Simulation summary

We ran DD-RSH-CAM on Cr_Zn in GaInO₄Zn [R3m] (remark: less sure for a partly filled d or f shell; a charge may not be stable; the carriers may be the host's own; the host's gap may be too wide; this method missed its lab check) and found that its transition level above valence band (+4/+3) is 0.07 eV and its transition level below conduction band (+4/+3) is 4.39 eV.